Simulation summary

## AuCu on diamond(111)
r2SCAN with HSE06 band edges results
remark: this method failed its lab check
Φ$_{Bn}$: 3.90 eV
Φ$_{Bp}$: 1.39 eV